DFT results

Compound	System	Functional	Remark	Energy relative to the polar Pca21 phase [meV per formula unit]
Ba:Hf0.75Zr0.25O2 in the non-polar Pbcn phase, with Ba on 3.12% of cation sites and compensating V_O on 1.56% of O sites	stress-free, one quasi-random Hf23Zr8BaO63 cell	r2SCAN+rVV10	not checked against measurements	78.8
P42/nmc tetragonal ZrO2:(La,F), La on 6.25% of cation sites, F on 3.12% of anion sites	stress-free, one quasi-random Zr30La2O62F2 cell	HSE06 on r2SCAN+rVV10 geometries	the same calculation in r2SCAN+rVV10 missed its lab check	22.6
Hf0.25Zr0.75O2 in the tetragonal P42/nmc structure with Al replacing 12.5% of the cations, charge-balanced by vacancies on 3.12% of the O sites	stress-free, one quasi-random Zr21Hf7Al4O62 cell	r2SCAN+rVV10	this method missed its lab check; a more distorted form of the stress-free polar phase is lower; the tetragonal cell is distorted, and is tetragonal only on average	-63.4
P21/c Hf0.5Zr0.5O2 co-doped with 3.12% La on the cation sublattice and 1.56% H on the anion sublattice	stress-free, one quasi-random Zr16Hf15LaO63H cell	HSE06 on r2SCAN+rVV10 geometries	not checked against measurements	-51.2
non-polar orthorhombic (Pbcn) HfO2 with Se on 1.56% of the anion sites	stress-free, Hf32O63Se cell	r2SCAN meta-GGA	not checked against measurements	-4.5
tetragonal P42/nmc HfO2 with Ba and Ta substituting 3.12% and 6.25% of the cations, respectively	stress-free, one quasi-random Hf29Ta2BaO64 cell	r2SCAN+rVV10	this method missed its lab check; the tetragonal cell is distorted, and is tetragonal only on average	46.1
non-polar orthorhombic (Pbcn) Hf0.5Zr0.5O2 with N on 1.56% of the anion sites and F on 1.56% of the anion sites	stress-free, one quasi-random Hf16Zr16O62NF cell	r2SCAN meta-GGA	not checked against measurements	54.9
P42/nmc tetragonal Hf0.5Zr0.5O2:(Sc,F), Sc on 3.12% of cation sites, F on 1.56% of anion sites	stress-free, one quasi-random Zr16Hf15ScO63F cell	DFT (PBEsol)	the same calculation in r2SCAN+rVV10 missed its lab check	53.4
Tb-substituted Pbca Hf0.5Zr0.5O2 (antipolar orthorhombic), Tb/(all cations) = 12.5%, compensating O vacancy site fraction = 3.12%	stress-free, one quasi-random Hf14Zr14Tb4O62 cell	DFT (PBEsol)	not checked against measurements	-0.2
tetragonal (P42/nmc) Hf0.25Zr0.75O2 with Ca on 3.12% of the cation sites and compensating vacancies on 1.56% of the O sites	stress-free, one quasi-random Zr24Hf7CaO63 cell	DFT (PBEsol)	the same calculation in r2SCAN+rVV10 missed its lab check	22.9
monoclinic (P21/c) Hf0.75Zr0.25O2 with La on 6.25% of the cation sites and compensating vacancies on 1.56% of the O sites	stress-free, one quasi-random Hf23Zr7La2O63 cell	HSE06 on r2SCAN+rVV10 geometries	not checked against measurements	-36.8
non-polar orthorhombic HfO2 (space group Pbcn) co-doped with 3.12 cat.% Si and 3.12 cat.% Sn	stress-free, one quasi-random Hf30SiSnO64 cell	DFT-LDA	not checked against measurements	83.6
P42/nmc tetragonal Hf0.5Zr0.5O2:(La,H), La on 6.25% of cation sites, H on 3.12% of anion sites	stress-free, one quasi-random Hf15Zr15La2O62H2 cell	HSE06 on r2SCAN+rVV10 geometries	the same calculation in r2SCAN+rVV10 missed its lab check	45.2
monoclinic (P21/c) HfO2 with Y on 3.12% of the cation sites and H on 1.56% of the anion sites	stress-free, one quasi-random Hf31YO63H cell	DFT-LDA	not checked against measurements	-45.9
vacancy-compensated monoclinic P21/c HfO2 (6.25 cation% La, 1.56% of O sites vacant) with the dopants in successively filled adjacent cation layers perpendicular to [010] of the polar phase	stress-free, Hf30La2O63 cell	r2SCAN+rVV10	not checked against measurements	-22.4
non-polar orthorhombic HfO2 (space group Pbcn) co-doped with 3.12 cat.% Sr and 3.12 cat.% Mo	stress-free, one quasi-random Hf30SrMoO64 cell	HSE06 on r2SCAN+rVV10 geometries	not checked against measurements	-15.7